Simulation summary

According to r2SCAN, a two-dimensional (2D) nanosheet of ScBiSb2Te6 (+1% biaxial strain in its plane) (remark: doubtful) has an ionization potential of 5.0 eV. According to HSE06@PBE, magnesium arsenide (space group Pn-3m) has a calculated smallest direct gap of 1.503 eV. In the lab, Mg3As2 (cubic, Ia-3) shows a band gap of 2.6 eV. According to GW (G₀W₀@PBE), 2H-tin disulfide has a calculated band gap of 2.1 eV. Experimentally, it has a band gap of 2.1 eV (n-type). At the r2SCAN level, Sr2PbZrO6 (space group Fm-3m) (at 7.5 GPa) shows a calculated band gap of 3.6 eV. At the HSE06@PBE level, a sheet of ZrNBr (-1% biaxial strain in its plane) shows a calculated smallest direct gap of 3.254 eV. According to PBE, Sc7Hf4Co4 (space group Fm-3m) has a formation energy of -0.1 eV per atom. According to HSEsol, a two-dimensional (2D) nanosheet of Bi2SeTe2 (remark: doubtful) has an electron affinity of 4.5 eV. At the PBE level, KYGa2Sb2 (space group Pmm2) (at 3 GPa) shows a lattice constant a of 3.979 Å, a lattice constant b of 4.248 Å, a lattice constant c of 9.480 Å, a density of 5.295 g/cm³ and a mean distance to the nearest neighbour of 2.850 Å. At the PBE level, RuMn (space group Pm-3m) shows a formation energy of 0.0 eV per atom. At the rev-vdW-DF2 level, AlBN2 (space group P-62m) (at 1 GPa) shows a lattice constant a of 4.890 Å, a lattice constant c of 6.265 Å, a density of 2.527 g/cm³, a mean distance to the nearest neighbour of 1.555 Å, a shortest distance from Al to its first shell of neighbours of 1.744 Å and a longest distance from Al to its first shell of neighbours of 1.872 Å. At the PBEsol level, Ti2CN (space group P-6m2) shows a formation energy of -1.3 eV per atom. According to PBEsol+U, NaLaHf2O6 (space group P4/mmm) (remark: doubtful) has a mean electron effective mass of 0.60 electron masses. At the MACE-MPA-0 (machine-learned potential) level, InGaNAs (space group P3m1) (+2.4% uniaxial strain along [11-20]) shows a volume of 20 Å³ per atom. According to PET-OMat-S (machine-learned potential), Ge7Si5 (space group R3) has a formation energy of 0.0 eV per atom. According to WC, Y2RhZn (space group P4/mmm) has a formation energy of -0.6 eV per atom. At the HSE06@PBE level, GaAlNP (space group Cm) shows a calculated band gap of 0.9 eV. At the PBEsol level, Pb2ZrSnO6 (space group Pmm2) shows a hole mass (harmonic mean over directions) of 0.637 m_e. According to optB88-vdW, MoVSe4 (space group P-6m2) has a density of states within about 0.2 eV of the Fermi level of 0.159 states/eV per atom, a spin polarisation near the Fermi level of -37.45 % and a largest spin moment on one atom of 1.045 μB. According to PBE, lanthanum ferrite (space group R-3c) (at 4 GPa) has a density of states within about 0.2 eV of the Fermi level of 0.533 states/eV per atom, a spin polarisation near the Fermi level of -64.70 % and a largest spin moment on one atom of 2.402 μB. In experiments on LaFeO3 (Pnma) at ambient pressure, the ordered moment is 4.6 μB (for Fe). According to TPSS, cubic perovskite TlGeI3 has a volume of 40 Å³ per atom. At the LDA level, TiSn2S6 (space group P-3m1) (-2.4% biaxial strain in the (0001) plane) (remark: doubtful: the gap is so narrow that the bands may be inverted) shows a mean electron effective mass of 0.70 electron masses. According to PET-MAD-S 1.6 (machine-learned potential), SnSi5C3Ge3 (space group P3m1) (+1% uniaxial strain along [0001]) has a volume of 16 Å³ per atom. At the EAM (force field) level, Ti7Cu3Al4 (space group P4mm) (-1% biaxial strain in the (001) plane) shows an energy relative to the unstrained cell of 0.559 meV/atom and a mean in-plane stress, positive in tension of -0.577 GPa. According to MACE-MPA-0 (machine-learned potential), InCrO3 (space group Pna21) (+1.6% biaxial strain in the (100) plane) has an energy relative to the unstrained cell of 5.227 meV/atom and a mean in-plane stress, positive in tension of 4.639 GPa. According to HSE06@PBE, Mg3Zn2CdS3Se3 (space group P31m) has a calculated band gap of 2.8 eV. At the PBEsol level, aluminum tantalate (space group Cmc21) shows a formation energy of -2.8 eV per atom. According to rev-vdW-DF2, VMoS3Se (space group P3m1) (remark: doubtful: it includes the strain energy of another functional's geometry) has a formation energy of -1.0 eV per atom. At the PBE level, Mo10Ge3Si3 (space group Fmm2) (-2.4% uniaxial strain along [100], other dimensions held) shows a mean distance to the nearest neighbour of 2.519 Å, a shortest distance from Ge to its first shell of neighbours of 2.558 Å and a longest distance from Ge to its first shell of neighbours of 2.794 Å. At the r²SCAN+rVV10 level, AlB3P4 (space group P-6m2) shows a volume of 19 Å³ per atom. At the PBEsol level, CsRbZrF6 (space group P3m1) shows a lattice constant a of 6.236 Å, a lattice constant c of 4.886 Å, a density of 4.274 g/cm³ and a mean distance to the nearest neighbour of 2.225 Å. At the PBEsol level, NbW (space group Cmmm) shows a formation energy of -0.1 eV per atom. According to MACE-MPA-0 (machine-learned potential), MgCr4O8 (space group F-43m) has a shear modulus (Hill average) of 40.44 GPa, a Young's modulus (Hill average) of 107.9 GPa, an elastic constant C11 of 152.8 GPa, an elastic constant C12 of 86.02 GPa and an elastic constant C44 of 45.98 GPa.